Calculated properties

The (010) surface of Cs2AuCdO [P21/m] (4.9 Å film) was studied in SevenNet-0 (machine-learned potential), where its surface formation energy equals 0.1 J/m^2.
Within DFT-PBEsol, Na substituting for Mg (site 1 of 2) in beta-MgMoO4 [C2/m] (1 in 8) is found to have a substitution energy of 4.3 eV.
an Ir8Ta(100) slab [I4/mmm, tetragonal] (8.2-Å-thick slab) was studied in MS-PBEl (remark: doubtful: it includes the strain energy of another functional's geometry), where its surface formation energy equals 3.3 J/m^2.
The Br_F defect (site 2 of 6) in TiBa2OF6 [Cc, monoclinic] (on 1 of 24 sublattice sites) was studied in DFT (LDA), where its substitution energy equals 3.7 eV.
The (110) surface of YRhSb [F-43m] (9.1 Å film) was studied in PET-OMat-S (machine-learned potential), where its surface formation energy equals 1.0 J/m^2.
an AlGaIn2Te4(100) slab [C2, monoclinic] (17.6-Å-thick slab) was studied in HISS, where its E_vac − E_CBM equals 4.0 eV.
Pb substituting for Sn in Li2HgSnTe4 [I-42m] (1 in 4) was studied in DFT (r2SCAN), where its substitution energy equals 0.5 eV.
Within DFT-PBEsol, the (010) surface of Ga2Al3As5 [Cm] (6.0 Å film) is found to have an E_vac − E_VBM of 5.2 eV.